Computed values

When V2NbMoO8 in Cmmm is calculated with PET-OMat-S (machine-learned potential) (remark: doubtful: it relaxed to a cell whose proportions differ from the given one's by over 8%), the bulk modulus K is 193 GPa.

We ran MACE-MPA-0 (machine-learned potential) on Ta3NbC4 in Cmmm (+1% biaxial strain in the (001) plane) and found that its mean atomic volume is 11.4 A^3/atom.

When Bi₂O₂Se in No. 139 (uniaxial strain ∥ [001]: -3%) is calculated with HSE06@PBE, the calculated VBM–CBM gap is 1.05 eV.

When TaWGe₂Si₂ in No. 5 is calculated with PBE, the calculated VBM–CBM gap is 0.00 eV.

When Mg₃SiGe₂N₆ in No. 157 (P31m-ordered, unlike-pair fraction 33%) is calculated with PBE0 (remark: doubtful: it includes the strain energy of another functional's geometry), the energy per atom referenced to the P31m-ordered phase with 67% unlike pairs is 9.400 meV atom⁻¹.

We ran PBE on SrTi₂HfO₆ in No. 155 (at 3 GPa) and found that its magnetic moment per atom is 0.15 μ_B/atom.

When Sn2GeSiO8 in P2/m (+4.5% biaxial strain in the (001) plane) is calculated with MS2, the calculated direct gap Eg,dir is 1.360 eV.

When an ultrathin sheet of C (strained -1% along both in-plane axes) is calculated with revTPSS, the energy relative to the unstrained structure is 7.219 meV atom⁻¹ and the average in-plane stress (tensile positive) is -4.378 N/m.

When β-Si₃N₄ (+2.25% (11-20) biaxial strain) is calculated with PBE0@PBE, the calculated VBM–CBM gap is 6.03 eV. Experiment gives unstrained Si3N4 (amorphous) a band gap of 5.0 eV (stoichiometric).

When SiGeO₄ in No. 14 (+1.5% (001) biaxial strain) is calculated with r²SCAN, the unit-cell edge length a is 5.181 Å, the cell parameter along the b axis is 4.373 Å, the unit cell dimension c is 5.093 Å, the ρ is 5.219 g/cm³, the average nearest-neighbor distance ⟨dNN⟩ is 1.785 Å and the minimum first-shell distance around O is 1.767 Å.

We ran PBEsol on CoPt₂NiSi₄ in No. 6 and found that its E_form is -0.70 eV/atom.

When SrMg₂P₂ in No. 164 is calculated with PBE, the ρ is 2.812 g/cm³, the average nearest-neighbor distance ⟨dNN⟩ is 2.715 Å, the unit-cell edge length a is 4.312 Å, the unit cell dimension c is 7.268 Å and the avg. NN distance at the P site (4 neighbors) is 2.617 Å.

We ran PBEsol on Zr2TaNb2N5 in R3m and found that its mean atomic volume is 11.0 A^3/atom.

When Ga₃P₂N in No. 36 (+2.4% uniaxial deformation along [001], cell otherwise fixed) is calculated with PBEsol, the calculated VBM–CBM gap is 1.39 eV.

We ran MACE-MPA-0 (machine-learned potential) on InGa2AlS6 in R3 and found that its c44 is 12.74 GPa, its Poisson's ratio from the Hill-averaged bulk and shear moduli is 0.378, its polycrystalline longitudinal sound velocity is 5.144 km s⁻¹, its isotropic aggregate VS is 2.279 km s⁻¹ and its Debye temperature from elastic wave velocities is 284.8 K.

We ran PBE+D3(BJ) on 1T-SnSSe (remark: without LO-TO splitting) and found that its maximum zone-center phonon frequency (no LO-TO splitting) is 307 cm⁻¹.